Computed values

Crystal	Space group	Method	Result
AlZnAuSc	F-43m	r2SCAN	density 8.243 g/cm³; mean distance to the nearest neighbour 2.797 Å; lattice constant a 6.458 Å; mean distance from the Au site to its 8 nearest neighbours 2.797 Å
AlSc2LaN4	Pmmm	r2SCAN	density 5.180 g/cm³; mean distance to the nearest neighbour 2.195 Å; lattice constant a 3.161 Å; lattice constant b 4.848 Å; lattice constant c 6.523 Å; mean distance from the La site to its 6 nearest neighbours 2.467 Å
Rb3ClIBr	Imm2	r2SCAN	density 3.226 g/cm³; mean distance to the nearest neighbour 3.394 Å; mean distance from Br to its 6 nearest neighbours 3.492 Å; mean distance from I to its 6 nearest neighbours 3.603 Å
Cd5Se3Te2	C2/m	r2SCAN	density 6.969 g/cm³; mean distance to the nearest neighbour 2.825 Å; lattice constant a 13.81 Å; lattice constant b 4.110 Å; lattice constant c 10.17 Å; β of the conventional cell 119.5 °
Ga2In3AsSb4	R3m	r2SCAN	density 5.548 g/cm³; mean distance to the nearest neighbour 2.668 Å; lattice constant a 4.454 Å; lattice constant c 54.66 Å; mean distance from the Ga site to its 4 nearest neighbours 2.668 Å
BaLaAuS3	Cmcm	HSE06	density 6.058 g/cm³; mean distance to the nearest neighbour 2.686 Å; lattice constant a 4.214 Å; lattice constant b 13.77 Å; lattice constant c 10.76 Å; mean distance from the Au site to its 4 nearest neighbours 2.547 Å
SrRaSeTe	R3m	HSE06	density 5.597 g/cm³; mean distance to the nearest neighbour 3.306 Å; lattice constant a 4.766 Å; lattice constant c 23.54 Å; mean distance from the Ra site to its 6 nearest neighbours 3.471 Å
PdNiMg2	Fm-3m	r2SCAN	density 6.027 g/cm³; mean distance to the nearest neighbour 2.674 Å; lattice constant a 6.176 Å; mean distance from the Pd site to its 8 nearest neighbours 2.674 Å